{"formula": "Nb2 Si2 Ta1", "sg": "P4/mbm", "case": "V_Nb[0], 30-atom cell, chemical potentials of the pure elements", "xc": "r2SCAN+D3(BJ)+SOC", "defect formation energy [eV]": 2.9}
{"formula": "Fe1 In3 Pt12", "sg": "P4/mmm", "case": "In_Pt[0] (site 5 of 5), 32-atom cell, chemical potentials of the pure elements", "xc": "r2SCAN+rVV10", "remark": "doubtful: it includes the strain energy of another functional's geometry", "defect formation energy [eV]": -0.7}
{"formula": "Mn8 Nb3 W1", "sg": "P3m1", "case": "Mn_Nb[0] (next to 12 Mn, 3 Nb and 1 W), 36-atom cell, chemical potentials of the pure elements", "xc": "PBEsol", "defect formation energy [eV]": 0.4}
{"formula": "HfS2", "sg": "Fd-3m", "case": "neutral S vacancy, 24-atom cell, S-rich", "xc": "HSE06", "remark": "doubtful: it includes the strain energy of another functional's geometry", "defect formation energy [eV]": 4.1}
{"formula": "LaCu2Sb2S2O4", "sg": "I4/mmm", "case": "neutral Sb vacancy, 44-atom cell, from the pure elements", "xc": "r²SCAN", "remark": "doubtful: it includes the strain energy of another functional's geometry", "defect formation energy [eV]": 2.2}
{"formula": "TaFe4In", "sg": "F-43m", "case": "neutral In-on-Fe antisite, 24-atom cell, from the pure elements", "xc": "TPSS", "remark": "doubtful: it includes the strain energy of another functional's geometry", "defect formation energy [eV]": 1.5}
{"formula": "LaScNi4", "sg": "F-43m", "case": "neutral Sc-on-La antisite, 24-atom cell, from the pure elements", "xc": "r²SCAN", "defect formation energy [eV]": -1.0}
{"formula": "Cu1 Mg1 Pd1 Zr1", "sg": "F-43m", "case": "Mg_Pd[0], 32-atom cell, chemical potentials of the pure elements", "xc": "PBEsol", "defect formation energy [eV]": 1.8}
{"formula": "Hf1 Pd1 Sn1", "sg": "P6_3mc", "case": "Sn_Hf[0], 36-atom cell, chemical potentials of the pure elements", "xc": "PBEsol", "defect formation energy [eV]": 2.0}
{"formula": "Mg1 Rh3 Ti2", "sg": "P4/mmm", "case": "V_Mg[0], 24-atom cell, chemical potentials of the pure elements", "xc": "MACE-MPA-0 (machine-learned potential)", "defect formation energy [eV]": 2.2}
{"formula": "In1 N2 Sb1 Ti4", "sg": "P-6m2", "case": "V_In[0], 32-atom cell, chemical potentials of the pure elements", "xc": "r²SCAN", "defect formation energy [eV]": 2.2}
{"formula": "Ag4 Al3", "sg": "R3", "case": "Al_Ag[0] (site 1 of 2), supercell size: 28 atoms, chemical potential limit: Ag-rich", "xc": "PBEsol", "defect formation energy [eV]": 0.4}